Computed values

single-silanol-terminated (101) surface of α-cristobalite SiO2 with a hydroxyl density of 4.9 nm⁻², etch step (*O)3Ti(OH) + HF(g) + H2O(g) → (*O)3TiF + H2O(g) + H2O(g) (HF replacing OH, with H2O as the proton's relay; Ti in place of the reacting Si atom), 1.63 nm² surface cell by RPBE//r2SCAN+rVV10 (remark: not checked against measurements; a lower adsorbed state, with the proton already passed, may exist) -> co-adsorption energy of both molecules before reaction (negative if bound) -0.66 eV
NH2/H-terminated Si(100)-(2×1) (one of each per dimer, all NH2 on one side of the row), etch step (*Si)2(*SiH)Si(NH2) + HF(g) + H2O(g) → (*Si)2(*SiH)SiF + H2O(g) + NH3(g) (HF replacing NH2, with H2O as the proton's relay), 1.18 nm² surface cell by HSE06-D3(BJ)//r2SCAN+rVV10 with a CCSD(T) cluster correction (remark: not checked against measurements) -> co-adsorption energy of both molecules before reaction (negative if bound) -1.21 eV, reaction energy (from the separated reactants to the separated products) -0.78 eV, reaction energy (from the separated reactants to the adsorbed products, before desorption) -1.49 eV, desorption energy of both gaseous products 0.70 eV